PtP₂ (100) grown on Ba₂SnO₄ (001) | r2SCAN+rVV10 | W_sep 0.831 J/m² | shortest nearest-neighbour distance across the interface 1.62 angstrom | interfacial dipole energy 4.42 eV
hexagonal NbN (101̄2) grown on AgCd₂GaS₄ (100) | r2SCAN+rVV10 (remark: this method failed a lab check: work of separation) | W_sep 2.66 J/m²
LaTe (100) grown on Sm₂O₂S (0001) | r2SCAN+rVV10 (remark: this method failed a lab check: work of separation) | W_sep 0.787 J/m²
SrBi₂O₄ (100) grown on tetragonal GeO₂ (110), coincidence cell 2 | r2SCAN+rVV10 | W_sep 0.742 J/m² | shortest nearest-neighbour distance across the interface 1.79 angstrom | interfacial dipole energy -2.88 eV
Nb₄AlC₃ (0001) grown on δ-NbN (100) | r2SCAN+rVV10 | W_sep 3.03 J/m² | shortest nearest-neighbour distance across the interface 2.16 angstrom | ΔΦ (Nb₄AlC₃ relative to NbN) 1.36 eV
TmAu (110) grown on Hf₂Si (211) | r2SCAN+rVV10 | W_sep 2.80 J/m² | shortest nearest-neighbour distance across the interface 2.59 angstrom | ΔΦ (TmAu relative to Hf₂Si) -0.685 eV
MnSb (101̄0) grown on Mo₃Te₄ (112̄0), coincidence cell 2 | r2SCAN+rVV10 | W_sep 0.631 J/m² | shortest nearest-neighbour distance across the interface 2.75 angstrom | ΔΦ (MnSb relative to Mo₃Te₄) -0.491 eV
In (110) grown on HoRh (100), coincidence cell 3 | r2SCAN+rVV10 | W_sep 3.29 J/m² | shortest nearest-neighbour distance across the interface 2.81 angstrom | ΔΦ (In relative to HoRh) -0.0454 eV